Calculated properties

Sb2STe2 (space group C2/m) / LDA / electronic density of states near the Fermi level (within about 0.2 eV) 0.357 states/eV per atom
Ir$_3$Cu$_5$ (space group #99) / MS-PBEl / electronic density of states near the Fermi level (within about 0.2 eV) 0.958 states/eV per atom
La2TiZnAs2O2 (space group P-4m2), +0.75% uniaxial strain along [100] / r²SCAN-L / electronic density of states near the Fermi level (within about 0.2 eV) 0.530 states/eV per atom
hcp tin (space group #194) / PBEsol / electronic density of states near the Fermi level (within about 0.2 eV) 0.498 states/eV per atom / average Fermi velocity 12.78 10⁵ m/s / ΔE vs. the cubic diamond phase -7.63 meV/atom
CoPt$_2$Cu$_3$ (space group #47), (001)-plane biaxial strain: +0.5% / r²SCAN-L / electronic density of states near the Fermi level (within about 0.2 eV) 0.566 states/eV per atom / spin polarization around the Fermi energy -36.32 % / maximum site-projected spin moment 1.932 μ_B
Ni$_3$AuIn$_2$ (space group #191) / PBEsol / electronic density of states near the Fermi level (within about 0.2 eV) 0.805 states/eV per atom / Hill shear modulus 46.69 GPa / E$_{Hill}$ 125.0 GPa / elastic tensor component C$_{11}$ 207.3 GPa / elastic tensor component C$_{12}$ 125.8 GPa / elastic tensor component C$_{13}$ 68.90 GPa
TiNb$_4$ (space group #87), fixed TiMo$_4$ cell / LDA / electronic density of states near the Fermi level (within about 0.2 eV) 1.406 states/eV per atom
HfZrVN2 (space group Cm), on the lattice of HfZrTiN2 / SOGGA / electronic density of states near the Fermi level (within about 0.2 eV) 0.415 states/eV per atom
WGa$_2$OF$_5$ (space group #107) / LDA (remark: doubtful: the average over energy may be far from the value at the Fermi level itself, and can even change the other way) / electronic density of states near the Fermi level (within about 0.2 eV) 0.581 states/eV per atom
Ba2CoF6 (space group I4/mmm) / TASK / electronic density of states near the Fermi level (within about 0.2 eV) 0.503 states/eV per atom / spin polarization around the Fermi energy -100 % / maximum site-projected spin moment 2.767 μ_B
Cu$_2$AuGaSe$_4$ (space group #121), (100)-plane biaxial strain: -1% / PBEsol (remark: doubtful: the average over energy may be far from the value at the Fermi level itself, and can even change the other way) / electronic density of states near the Fermi level (within about 0.2 eV) 0.591 states/eV per atom
ordered Al$_{0.5}$Ga$_{0.5}$ (space group #63) / PBEsol (remark: doubtful) / electronic density of states near the Fermi level (within about 0.2 eV) 0.527 states/eV per atom / average Fermi velocity 10.52 10⁵ m/s